compound  case  theory  shortest Al–O bond length [angstrom]  largest bonded Al–O distance [angstrom]
pristine α-Al2O3(0001)  surface Al atom (bonded to 6 O; 1.0 Å below the surface's top heavy atom; one of 7 alike)  r²SCAN+rVV10  1.80  1.96